* tetragonal HfNi2Si2 (I4/mmm, tetragonal): PBE DOS within ~0.2 eV of E_F 0.514 states/eV per atom
* Ga2AlP3 (I-4m2), (100) surface, 7.7 Å film: PBEsol+D3(BJ) calculated smallest direct gap 1.777 eV
* monoclinic LiGeSiN3 (Cm, monoclinic): PBE harmonic average of the effective mass of holes over crystal directions 1.997 m_e, Hill shear modulus 101.1 GPa, Young's modulus E in the Hill approximation 244.2 GPa, largest normal-mode wavenumber at the simulation cell's Brillouin-zone center 1020 cm^-1, ν_VRH 0.208, longitudinal sound velocity v_l (polycrystalline) 8.395 km s⁻¹
* (11-20)-oriented rhombohedral K4BePAs surface (R3m, rhombohedral), 8.5 Å film: PET-MAD-S 1.6 (machine-learned potential) surface energy per unit area 0.37 J m⁻²
* monoclinic Al8Te2Se3S3 (Cm, monoclinic), two-dimensional (2D) nanosheet, 1 layer: HSE06@PBE (remark: doubtful) VBM depth below vacuum 5.64 eV
* tetragonal Si3C (P-4m2, tetragonal), phosphorus at the silicon position (next to 2 C), 1 in 24: PBE DOS within ~0.4 eV of E_F 0.117 states/eV per atom
* monoclinic Cs2MnTe2 (C2/c, monoclinic), potassium at the cesium position, 1 in 12: r²SCAN+rVV10 total magnetization of the cell 0.000 μ_B, maximum local spin moment 4.352 μ_B
* (11-20)-oriented trigonal MnHgSeTe surface (P3m1, trigonal), 6.6 Å film: HSE06 (remark: not the ground state) magnetic moment 1.25 Bohr magnetons per atom
* monoclinic HfSnS2Se2 (Pm, monoclinic), neutral interstitial hafnium, 24-atom cell, from the pure elements: PBE+D3(BJ) defect formation enthalpy ΔH_f -3.07 eV
* (100)-oriented MnP-type NiSi surface (Pnma, orthorhombic), 7.6 Å film: PBEsol average nearest-neighbour interatomic distance 2.263 Å, slab thickness between the outermost nuclei 6.622 Å, minimum atomic pair distance r_min 2.230 Å
* monoclinic ordered InSe0.5S0.5 (Cm, monoclinic), neutral missing indium atom (site 1 of 6), 36-atom cell, from the pure elements: PBE+D3 (remark: doubtful: it includes the strain energy of another functional's geometry) defect formation enthalpy ΔH_f 2.43 eV
* monoclinic Hf2Sn2Se3S5 (Cm, monoclinic): PET-OMAD-S+D3(BJ) (machine-learned potential) Hill shear modulus 25.69 GPa, Young's modulus E in the Hill approximation 64.48 GPa, largest normal-mode wavenumber at the simulation cell's Brillouin-zone center 322.6 cm^-1, ν_VRH 0.255
* LiMg6GaO8 (P4/mmm), neutral O vacancy (next to 6 Mg), 32-atom cell, from the pure elements: PBE defect formation enthalpy ΔH_f 6.73 eV
* CaMgSnPBr3 (Pmmm): MACE-MPA-0 (machine-learned potential) formation energy -1.14 eV per atom
* orthorhombic HfTiN (Cmmm, orthorhombic), lead at the hafnium position, 12.5% Pb: LAK DOS within ~0.4 eV of E_F 0.458 states/eV per atom
* monoclinic In5GaTe3Se3 (Cm, monoclinic): PET-OMat-S+D3(BJ) (machine-learned potential) compression modulus 26 GPa
* (010)-oriented orthorhombic CoPtGeSi surface (Pmc2_1, orthorhombic), 6.0 Å film: r2SCAN DOS within ~0.2 eV of E_F 0.535 states/eV per atom
* (11-20)-oriented rhombohedral Al2CTe surface (R3m, rhombohedral), 9.1 Å film: WC electron affinity (EA) 3.88 eV
* (110)-oriented zinc-blende HgSe surface, 4.3 Å film: HSE06 VBM depth below vacuum 5.85 eV; vs experimental value: HgSe (F-43m): ionisation energy 5.8 eV (photoelectric threshold)
* L11 NiCu (R-3m, rhombohedral): LDA DOS within ~0.2 eV of E_F 0.836 states/eV per atom, average Fermi velocity 3.556 10⁵ m/s
* rhombohedral Co2TiSnO6 (R3, rhombohedral): MACE-MPA-0 (machine-learned potential) compression modulus 164 GPa
* Si5GeN8 (I-4): r2SCAN V/N 9.8 Å^3/atom
* HfSSe (P21/m), sheet, 1 layer: LDA (VWN) (remark: doubtful: it includes the strain energy of another functional's geometry) energy of cleavage 0.21 J m⁻²
* Mg4ZnO5 (R-3m), N substituting for O (site 3 of 3), 1 in 20: SevenNet-l3i5 (machine-learned potential) substitutional energy 4.45 eV
* (11-20)-oriented rhombohedral AlBNSb surface (R3m, rhombohedral), 10.2 Å film: PBEsol average nearest-neighbour interatomic distance 1.793 Å, slab thickness between the outermost nuclei 9.618 Å, minimum atomic pair distance r_min 1.413 Å
* (0001)-oriented hexagonal Li2MgPb surface (P6_3/mmc, hexagonal), 17.3 Å film: HSEsol calculated band gap 0.00 eV
* orthorhombic ordered Sn0.75Si0.25O2 (Cmmm, orthorhombic), neutral missing tin atom (site 1 of 2), 24-atom cell: r2SCAN total magnetization of the cell 4 μ_B, maximum local spin moment 0.643 μ_B
* Hf2Sn6PS15 (C2/m), middle pair: AM05 (remark: doubtful: it includes the strain energy of another functional's geometry) binding energy E_b of the defect pair (negative for attraction) -0.070 eV
* 3R-NbS2 (R3m): r²SCAN+D3(BJ) formation energy -1.27 eV per atom; vs experimental value: NbS2 (phase not stated): formation enthalpy -356 kJ/mol (298.15 K)
* (11-20)-oriented trigonal AuCuSn2 surface (P-3m1, trigonal), 4.3 Å film: PBE calculated band gap 0.00 eV
* Ti8Al4CN3 (P-3m1): optB88-vdW DOS within ~0.4 eV of E_F 0.451 states/eV per atom
* rhombohedral PtAuZn2Ge2 (R3m, rhombohedral), aluminum at the germanium position (next to 1 Au, 3 Pt and 6 Zn), 1 in 8: PBEsol substitutional energy -0.61 eV